Calculated properties

Fe₂CoPb in F4̄3m, no. 216
functional: DFT-PBEsol
ΔHf: 0.37 eV per atom

Ta2Si in I4/mcm, +1.5% biaxial strain in the (001) plane
functional: PBEsol+SOC
electronic density of states near the Fermi level (within about 0.2 eV): 0.448 states/eV per atom

MoZnAl₂ in I4̄m2, no. 119
functional: DFT-PBEsol
electronic density of states near the Fermi level (within about 0.2 eV): 0.139 states/eV per atom
GH: 107.2 GPa
Young's modulus (Voigt–Reuss–Hill average): 259.9 GPa
C11: 262.4 GPa
C12: 133.8 GPa
C13: 66.23 GPa

LaInN in P4/nmm, no. 129
functional: DFT-HSE06
ΔHf: -0.62 eV per atom

LiBiSSe in R3m, no. 160
functional: DFT-r2SCAN
theoretical density: 5.922 g/cm^3
mean NN distance: 2.792 Å
lattice parameter a: 4.038 Å
cell length c: 19.47 Å
average distance from the Li site to its 6 nearest neighbors: 2.800 Å

YAuCuSi₂ in I4̄m2, no. 119
functional: DFT-r2SCAN
ρ(300 K): 12.7 μΩ·cm

La2AsO2 in I4/mmm
functional: WC
wavenumber of the lowest-lying optical phonon at the Brillouin zone centre (negative if imaginary): 80.33 cm⁻¹

Cs₂LiAlF₆ in P3̄m1, no. 164, at the lattice parameters of Cs₂LiRhF₆
functional: DSH
calculated minimum vertical band gap: 13.21 eV